* KCu2OsBr8 in #2: r²SCAN+U+rVV10 net magnetization 0.0 Bohr magnetons per atom